When the reaction MeCpH* → (MeCp)* + H* on Rh(100) (MeCpH: 1-methylcyclopentadiene) is calculated with rev-vdW-DF2, the C-H bond length in the transition state (breaking bond) is 1.30 Å, the ν‡ (magnitude of the imaginary frequency, fixed slab) is 146 1/cm, the net Bader charge on the adsorbate in the activated complex is -0.14 e and the ZPE correction to the forward barrier is -0.10 eV. We ran r2SCAN meta-GGA on a Ga atom (bonded to 4 O; 2.48 Å from the defect) at interstitial H (charge +1; as a hydroxyl; nearest metals Ga at 2.4 Å, Zn at 2.5 Å, Ga at 2.5 Å, Ga at 2.6 Å and Zn at 3.3 Å) in amorphous Ga-Zn oxide (Ga:Zn = 2:1) (remark: not checked against measurements; a learned potential made the glass; without the cell's charged background, about 0.2 eV higher per unit of positive charge; with the core hole its sign may differ) and found that its initial-state contribution to the Ga 1s binding energy shift from the average over Ga atoms in the defect-free film is 0.14 eV and its initial-state Ga 1s core-level binding energy shift relative to the same atom in the defect-free structure is 0.21 eV. We ran transition-state theory on r2SCAN+rVV10 on the reaction O-H* + O-VOCl2* → (O)2VOCl* + HCl (later ligand exchange; following O-H* + VOCl3 → O-VOCl2* + HCl; the grafted V is bonded to one O of the surface) on amorphous SiO2 with 4.1 OH/nm² (surface supercell of 1.45 nm²) (remark: this method missed its lab check on barriers; one patch of a glass that a learned potential made) and found that its log10 of the rate constant in s⁻¹ from the start of the path at 100 °C is 4.4, its log10 of the rate constant in s⁻¹ from the start of the path at 200 °C is 5.9, its log10 of the rate constant in s⁻¹ from the start of the path at 300 °C is 6.9 and its log10 of the rate constant in s⁻¹ from the start of the path at 400 °C is 7.5. When an O atom (bonded to 2 Ga at 1.76 to 1.83 Å) in amorphous-phase Ga2O3 (undefected host, quenched structure no. 5) is calculated with LAK on r2SCAN geometries (remark: such values missed their lab check; a learned potential made the glass), the electric quadrupole coupling constant C_Q of the O-17 nucleus is 5.45 MHz.